Calculated properties

HSE06 gives Pd3Pt12V [P4/mmm] a density of states within about 0.4 eV of the Fermi level of 0.953 states/eV per atom. N12 predicts that CMo2Si2Sr [P4/mmm] has a density of states within about 0.4 eV of the Fermi level of 0.492 states/eV per atom. PBEsol gives Ti3ZnC2 [P63/mmc] a density of states within about 0.4 eV of the Fermi level of 0.517 states/eV per atom. r²SCAN predicts that AlGa6Mg [P4/mmm] has a density of states within about 0.4 eV of the Fermi level of 0.346 states/eV per atom. r²SCAN gives Br substituting for Te in PdTeI [P42/mmc] (1 in 8) a density of states within about 0.4 eV of the Fermi level of 0.439 states/eV per atom. HSE06 gives neutral V_Ga (site 1 of 3) in Al3Ga4Sr2Zn [P-4m2] (30-atom cell) a density of states within about 0.4 eV of the Fermi level of 0.244 states/eV per atom. PBEsol gives Sn substituting for Fe in cubic BaFeO3 [Pm-3m] (1 in 8) a density of states within about 0.4 eV of the Fermi level of 0.261 states/eV per atom, a spin polarisation near the Fermi level of -23.46 %, a net spin moment of the cell of 24.82 μB and a largest spin moment on one atom of 2.802 μB. HSE06 predicts that neutral Mg_Zn in Mg7Zn [P3m1] (72-atom cell) has a density of states within about 0.4 eV of the Fermi level of 0.300 states/eV per atom. PBEsol predicts that AlNTaTi [P-6m2] has a density of states within about 0.4 eV of the Fermi level of 0.431 states/eV per atom. EV93 predicts that Ni2HfGe2 [I4/mmm] has a density of states within about 0.4 eV of the Fermi level of 0.599 states/eV per atom. OFR2 predicts that AsLaPt [P63/mmc] has a density of states within about 0.4 eV of the Fermi level of 0.336 states/eV per atom. OFR2 predicts that MgAuSb [I-4m2] (under -2% of biaxial strain in the (001) plane) has a density of states within about 0.4 eV of the Fermi level of 0.157 states/eV per atom. HSE06 gives Ni3RuSi4 [R3] a density of states within about 0.4 eV of the Fermi level of 0.216 states/eV per atom. HSE06 gives Ag3As8Ba4Cu4Li [I-42m] a density of states within about 0.4 eV of the Fermi level of 0.293 states/eV per atom and an energy of mixing from BaAgCuAs2 and BaLiCuAs2 in the P4/nmm structure of -6.261 meV/atom. r²SCAN predicts that neutral Al_Si in AlO6Si2 [C222] (36-atom cell) has a density of states within about 0.4 eV of the Fermi level of 0.651 states/eV per atom. PBEsol predicts that C5Nb2Ta2 [Cm] has a density of states within about 0.4 eV of the Fermi level of 0.393 states/eV per atom and an energy of mixing from Ta4C5 and Nb4C5 in the I4/m structure of 0.255 meV/atom. BEEF-vdW predicts that neutral O_i in Ge2Mo5V [P-4m2] (32-atom cell) has a density of states within about 0.4 eV of the Fermi level of 0.533 states/eV per atom. HSEsol predicts that Si4TiZr [P-1] has a density of states within about 0.4 eV of the Fermi level of 0.206 states/eV per atom. HSE06 predicts that Ni3Ru5 [P-6m2] has a density of states within about 0.4 eV of the Fermi level of 0.722 states/eV per atom. r²SCAN predicts that neutral Co_Si in BCo6Si2 [P-62m] (27-atom cell) has a density of states within about 0.4 eV of the Fermi level of 0.746 states/eV per atom, a spin polarisation near the Fermi level of -61.04 %, a net spin moment of the cell of 24.4 μB and a largest spin moment on one atom of 1.833 μB. HISS gives HgIn4Se3 [Pmn21] a density of states within about 0.4 eV of the Fermi level of 0.027 states/eV per atom. PBEsol predicts that As_Si in Pd2Si [Fm-3m] (1 in 8) has a density of states within about 0.4 eV of the Fermi level of 0.505 states/eV per atom. HSE06 predicts that Mg_In in InTi2 [Cmcm] (1 in 12) has a density of states within about 0.4 eV of the Fermi level of 0.618 states/eV per atom. r2SCAN+SOC gives Sb_Ti in Al2Ti [I41/amd] (1 in 8) a density of states within about 0.4 eV of the Fermi level of 0.486 states/eV per atom. PBEsol predicts that a neutral O vacancy (4-fold site) in MgFeCo3O8 [R-3m] (26-atom cell) has a density of states within about 0.4 eV of the Fermi level of 0.670 states/eV per atom, a spin polarisation near the Fermi level of -53.06 %, a net spin moment of the cell of 5.976 μB and a largest spin moment on one atom of 1.965 μB. PBEsol gives neutral V_Nb in AuNb6Ru [Pm-3] (32-atom cell) a density of states within about 0.4 eV of the Fermi level of 0.884 states/eV per atom. LDA predicts that PSb [P-1] has a density of states within about 0.4 eV of the Fermi level of 0.250 states/eV per atom. LDA gives neutral Fe_i in Fe2GeLa2Si [P4mm] (24-atom cell) a density of states within about 0.4 eV of the Fermi level of 0.920 states/eV per atom. HSE03 gives Hf2WTiC4 [R3m] a density of states within about 0.4 eV of the Fermi level of 0.194 states/eV per atom. HSEsol predicts that InIr2Zr [P4/mmm] has a density of states within about 0.4 eV of the Fermi level of 0.270 states/eV per atom. PBEsol gives ZrMn6AlSn5 [P-6m2] a density of states within about 0.4 eV of the Fermi level of 0.623 states/eV per atom, a spin polarisation near the Fermi level of 7.96 % and a largest spin moment on one atom of 2.205 μB. HSE06 gives neutral V_P in B4InN4P [R3m] (40-atom cell) a density of states within about 0.4 eV of the Fermi level of 0.064 states/eV per atom.